Simulation summary

compound & case & method & E$_{def}$(surface) [eV] & adsorbate deformation energy [eV] & adsorbate-slab interaction energy, excluding deformation energies [eV] & nonlocal correlation contribution to the adsorption energy (dispersion) [eV] \\
\hline
HNMe2 adsorbed on α-cristobalite SiO2(101) with 4.9 F per nm² & coverage 0.61 × 10¹⁴ cm⁻², molecular state & r²SCAN+rVV10 & 1.26 & 0.05 & -2.01 & -0.24 \\